DFT results

(110)-oriented tetragonal Rh2MoTi3 surface (P4/mmm), film thickness 8.8 Å; LDA; density of states within about 0.2 eV of the Fermi level 0.928 states/eV per atom
Mo6WTa2, (100) surface slab, thickness ≈ 12 Å, indices referred to the ordered cell; HISS+SOC; work function 3.94 eV
(110)-oriented monoclinic PbCO2Cl surface (C2/m), film thickness 12.4 Å; BLYP; electron affinity 3.22 eV
orthorhombic ZrHfBa2F12 (C222); PBEsol; highest zone-centre vibration of the computed cell 560.4 cm⁻¹; energy of mixing from BaZrF6 and BaHfF6 in the Cmme structure -0.066 meV/atom; shear modulus (Hill average) 27.27 GPa; Young's modulus (Hill average) 73.13 GPa; Poisson's ratio (Hill average) 0.341; longitudinal speed of sound in a polycrystal 4.543 km/s